Calculated properties

According to r²SCAN, Ga₅N₂PAs₂ (Cm) has a directionally averaged hole effective mass (harmonic mean) of 0.129 mₑ. At the r2SCAN-L level, Hf₂CoCuGe₂ (P3m1) shows an enthalpy of formation of -0.54 eV/atom. According to r2SCAN+D3(BJ)-ATM, ordered Sc₃Al₀.₅Ga₀.₅Si₂ (C2/m) has an enthalpy of formation of -0.77 eV/atom. According to MVS, Mg₃Pd₆Ag₂Au (C2/m) (+1.6% biaxial (001) strain at constant perpendicular cell length) has an electronic DOS in a window of about ±0.4 eV centered on the Fermi energy of 0.299 states/eV per atom. According to HSE06, NbCo4Al (F-43m) (-0.75% uniaxial strain along [001]) has a frequency of the lowest Γ-point optical mode (negative values denote imaginary frequencies) of -40.92 cm^-1. At the r²SCAN level, α-silver gallium oxide (R3̄m) (at 2.5 GPa) shows a computed min. direct gap of 2.361 eV. In experiments on AgGaO2 (β, Pna21) at ambient pressure, the band gap is 2.1 eV. At the r²SCAN level, Na₂BaSiTe₄ (I4̄2m) (remark: without LO-TO splitting) shows a highest-frequency Γ mode without LO–TO splitting of 347 cm^-1. According to mBEEF, MoHgInF₆ (P312) has a magnetic moment per atom of 0.11 Bohr magnetons per atom. At the r2SCAN+D4 level, AlSb₂O₄Br (P4/mmm) shows a photon energy at which the absorption coefficient reaches 10 μm⁻¹ of 3.359 eV, a reflectance at 589 nm of 20.11 %, a n at 589 nm of 2.626, an imaginary part of the refractive index at 589 nm of 0.021, a n at 193 nm of 1.867 and an imaginary part of the refractive index at 193 nm of 2.088. According to r²SCAN, fluorite calcium fluoride (uniaxial strain ∥ [110]: +2%) has a static dielectric constant of 7.4. When unstrained CaF2 (Fm-3m) is measured, the static permittivity is 6.64 (303 K). According to Stillinger-Weber (force field), CdZnHg2Se3Te (Cm) has a bulk modulus K of 54 GPa. At the N12 level, CaB₂S₄ (Cccm) (remark: doubtful) shows a directionally averaged hole effective mass (harmonic mean) of 0.661 mₑ. At the SevenNet-l3i5 (machine-learned potential) level, Rb₂PtTe₂ (Immm) shows an enthalpy of formation of -0.83 eV/atom. According to HSE06, Ag₂HgSiS₃Te (Cm) has an enthalpy of formation of -0.36 eV/atom. According to LDA, Pb₃SnO (Pm3̄m) has a computed E_gap of 0.00 eV. According to r²SCAN, SrCdZn₂Si₂ (P3̄m1) has an out-of-plane (c-axis) ρλ product of 86.08 10⁻¹⁶ Ω m². At the r2SCAN+SOC level, SrCr₂C₂ (I4/mmm) (under biaxial strain of -1% in the (001) plane) shows a computed E_gap of 0.00 eV. According to PBEsol, ordered K₀.₅Na₀.₅MgBi (P4mm) has an elastic stiffness constant C33 of 31.22 GPa, an elastic stiffness constant C44 of 8.10 GPa, an isotropic Poisson ratio (VRH) of 0.275, a longitudinal acoustic velocity (polycrystalline average) of 2.858 km s⁻¹, a transverse sound velocity vt of the polycrystalline aggregate of 1.592 km s⁻¹ and a θD from the mean sound velocity of 168.1 K. At the PBEsol level, LiAgF₂ (P6₃/mmc) shows an enthalpy of formation of -1.93 eV/atom. At the PET-MAD-S 1.6 (machine-learned potential) level, CsRbK₂BeAs₂ (R3m) shows an enthalpy of formation of -0.54 eV/atom. According to HSE06, A15 vanadium-gallium (Pm3̄n) (under biaxial strain of -1.5% in the (001) plane) (remark: without LO-TO splitting) has a highest-frequency Γ mode without LO–TO splitting of 278 cm^-1. At the HLE16 level, NaLaOsH₆ (F4̄3m) (remark: doubtful) shows a directionally averaged hole effective mass (harmonic mean) of 3.018 mₑ. At the HSE06 level, YLuSi₂O₇ (C2) shows a computed E_gap of 6.57 eV. At the PBEsol level, NaBiSe₂ (R3̄m) (remark: doubtful) shows a static dielectric constant of 37.8.